Al7Au (space group Fm-3m), neutral gold monovacancy (V_Au), cell size N_atoms = 64; r²SCAN; mean radial displacement of the defect's first coordination shell (positive outward) -0.038 Å; max. displacement of host atoms 0.038 Å
Hf2ZrSn2Se10 (space group P-3m1), neutral Zr-on-Sn antisite, 45-atom cell; r²SCAN+D3(BJ); mean radial displacement of the defect's first coordination shell (positive outward) 0.009 Å; max. displacement of host atoms 0.075 Å
InN3Sc2 (space group P2/m), neutral indium monovacancy (V_In), cell size N_atoms = 24; r²SCAN; mean radial displacement of the defect's first coordination shell (positive outward) 0.089 Å; max. displacement of host atoms 0.119 Å
ClH2I3Y2 (space group P3m1), neutral chlorine-on-iodine antisite defect (Cl_I) (site 3 of 3), cell size N_atoms = 32; HSE06+D3; mean radial displacement of the defect's first coordination shell (positive outward) -0.008 Å; max. displacement of host atoms 0.034 Å
LiNa2S4Ta (space group P-42m), neutral tantalum-on-lithium antisite defect (Ta_Li), cell size N_atoms = 32; r²SCAN; mean radial displacement of the defect's first coordination shell (positive outward) -0.140 Å; max. displacement of host atoms 0.227 Å
CuNb2Sn (space group P4/mmm), neutral tin monovacancy (V_Sn), cell size N_atoms = 32; r²SCAN; mean radial displacement of the defect's first coordination shell (positive outward) -0.059 Å; max. displacement of host atoms 0.109 Å
Mn2Rh6B (space group Fm-3m), neutral B vacancy, 36-atom cell; r²SCAN; mean radial displacement of the defect's first coordination shell (positive outward) -0.109 Å; max. displacement of host atoms 0.109 Å
Ti2PtNiGe2 (space group Pm), neutral Ti vacancy (site 8 of 8), 48-atom cell; r²SCAN; mean radial displacement of the defect's first coordination shell (positive outward) -0.013 Å; max. displacement of host atoms 0.111 Å